Simulation summary

Formula & Symmetry & Functional & Net magnetic moment [μB per atom] \\
\hline
BaAl2Si2O8 & P21/c & r²SCAN & 0.00 \\
IrPTe & Pca2₁, no. 29 & HSE06 & 0.00 \\